Computed values

Within r2SCAN+rVV10, for the best-conducting or the mean polarisation, Li3 Mg1 Pt4 Te4 in P$\bar{4}$3m (remark: above a zero of ε1 at 1.95 eV that is too damped to count) is found to have an energy ħω_pl of the lowest plasma resonance (highest-conductivity or mean polarisation) of 15.06 eV.
N3 Sc2 Zr1 in Immm was studied in r2SCAN+rVV10, for the best-conducting or the mean polarisation, where its energy ħω_pl of the lowest plasma resonance (highest-conductivity or mean polarisation) equals 2.05 eV.
Sn2 Te5 Y5 in I4/mmm was studied in r2SCAN, for the best-conducting or the mean polarisation (remark: above a zero of ε1 at 1.74 eV that is too damped to count), where its energy ħω_pl of the lowest plasma resonance (highest-conductivity or mean polarisation) equals 15.36 eV.
Within PBEsol, for the best-conducting or the mean polarisation, N5 O2 Sc7 in C2/m (wavelength: 633, thickness: 10) is found to have an energy ħω_pl of the lowest plasma resonance (highest-conductivity or mean polarisation) of 1.87 eV.
TaSe2 in P-6m2 was studied in r2SCAN, for the best-conducting or the mean polarisation, where its energy ħω_pl of the lowest plasma resonance (highest-conductivity or mean polarisation) equals 1.04 eV.
Within r2SCAN, for the best-conducting or the mean polarisation, Ba10 Ge7 O3 in P$\bar{6}$m2 (remark: above a zero of ε1 at 0.63 eV that is too damped to count) is found to have an energy ħω_pl of the lowest plasma resonance (highest-conductivity or mean polarisation) of 8.99 eV.
Hg1 S2 Ta1 in P6$_{3}$/mmc (wavelength: 633, thickness: 10) was studied in r2SCAN, for the best-conducting or the mean polarisation, where its energy ħω_pl of the lowest plasma resonance (highest-conductivity or mean polarisation) equals 1.17 eV.
Mg3Hf5N8 in R-3m was studied in r2SCAN, for the best-conducting or the mean polarisation, where its energy ħω_pl of the lowest plasma resonance (highest-conductivity or mean polarisation) equals 1.94 eV.
Within r2SCAN, for the best-conducting or the mean polarisation, Ba3 Ca12 Nb16 O48 Rb1 in Pm is found to have an energy ħω_pl of the lowest plasma resonance (highest-conductivity or mean polarisation) of 2.07 eV.
ZrN (zirconium(III) nitride) in P6$_{3}$/mmc was studied in r2SCAN+rVV10, for the best-conducting or the mean polarisation, where its energy ħω_pl of the lowest plasma resonance (highest-conductivity or mean polarisation) equals 3.03 eV.
TiB4 in Immm was studied in r2SCAN, for the best-conducting or the mean polarisation (remark: above a zero of ε1 at 1.55 eV that is too damped to count), where its energy ħω_pl of the lowest plasma resonance (highest-conductivity or mean polarisation) equals 22.49 eV.
Within r2SCAN, for the best-conducting or the mean polarisation, Nb1 O6 Pb1 Sr2 in P2$_{1}$/c (wavelength: 633, thickness: 10) is found to have an energy ħω_pl of the lowest plasma resonance (highest-conductivity or mean polarisation) of 1.04 eV and a ħω at interband Im ε = 1 (best-conducting or mean polarization) of 2.20 eV.
B15 H2 La3 in I4/mmm was studied in r2SCAN, for the best-conducting or the mean polarisation, where its energy ħω_pl of the lowest plasma resonance (highest-conductivity or mean polarisation) equals 1.81 eV.
C4 Cl2 Hf5 in P$\bar{3}$m1 was studied in r2SCAN, for the best-conducting or the mean polarisation (remark: above a zero of ε1 at 1.54 eV that is too damped to count), where its energy ħω_pl of the lowest plasma resonance (highest-conductivity or mean polarisation) equals 21.46 eV.
Ag1 Al4 Ga1 in Cmcm was studied in r2SCAN, for the best-conducting or the mean polarisation, where its energy ħω_pl of the lowest plasma resonance (highest-conductivity or mean polarisation) equals 15.01 eV.
Ag5 Cd1 Cu15 Mg4 Zn15 in R$\bar{3}$m was studied in r2SCAN, for the best-conducting or the mean polarisation, where its energy ħω_pl of the lowest plasma resonance (highest-conductivity or mean polarisation) equals 11.62 eV.
Y2BiO2 in I4/mmm was studied in r2SCAN, for the best-conducting or the mean polarisation, where its energy ħω_pl of the lowest plasma resonance (highest-conductivity or mean polarisation) equals 2.31 eV.
Within r2SCAN, for the best-conducting or the mean polarisation, Ba1 La4 O6 in Cmcm is found to have an energy ħω_pl of the lowest plasma resonance (highest-conductivity or mean polarisation) of 1.83 eV.
Pt3 S2 in R$\bar{3}$m was studied in r2SCAN+rVV10, for the best-conducting or the mean polarisation (remark: above a zero of ε1 at 3.46 eV that is too damped to count), where its energy ħω_pl of the lowest plasma resonance (highest-conductivity or mean polarisation) equals 16.46 eV.
B6 Be12 Si1 in P3m1 was studied in r2SCAN, for the best-conducting or the mean polarisation, where its energy ħω_pl of the lowest plasma resonance (highest-conductivity or mean polarisation) equals 1.84 eV.
Br4 Sb1 Sc4 Se1 in P3m1 was studied in r2SCAN, for the best-conducting or the mean polarisation (remark: above a zero of ε1 at 0.43 eV that is too damped to count), where its energy ħω_pl of the lowest plasma resonance (highest-conductivity or mean polarisation) equals 1.44 eV.
Within r2SCAN, for the best-conducting or the mean polarisation, Ca2 Na1 Nb4 O12 Sr1 in Pmmn is found to have an energy ħω_pl of the lowest plasma resonance (highest-conductivity or mean polarisation) of 2.00 eV.
Within r2SCAN, for the best-conducting or the mean polarisation, KPt2Zn2 in I4/mmm is found to have an energy ħω_pl of the lowest plasma resonance (highest-conductivity or mean polarisation) of 6.81 eV.
Within r2SCAN+rVV10, for the best-conducting or the mean polarisation, GaHfNI in Cmcm is found to have an energy ħω_pl of the lowest plasma resonance (highest-conductivity or mean polarisation) of 2.35 eV.